DFT results

Calculations on an isolated pair of neutral Li and Rh atoms (lowest electronic state found, positive if the Rh end is positive) with scalar-relativistic r2SCAN yield a net electric dipole at a pair distance of 0.1 Å of 1.29 D, a net electric dipole at a pair distance of 0.125 Å of 1.38 D, a net electric dipole at a pair distance of 0.15 Å of 1.42 D, a net electric dipole at a pair distance of 0.2 Å of 1.43 D, a net electric dipole at a pair distance of 0.25 Å of 1.52 D and a net electric dipole at a pair distance of 0.3 Å of 1.69 D.